DFT results

Crystal; Symmetry; Method; Remark; Total energy with respect to the P4/nmm structure [meV per atom]
lanthanum sulfofluoride (LaSF); P-6m2; r²SCAN; -; 69.27
LuSeF; P-6m2; HSE; doubtful: it includes the strain energy of another functional's geometry; 7.18
TiVGe; P-62m; TPSS; doubtful: it includes the strain energy of another functional's geometry; 104.7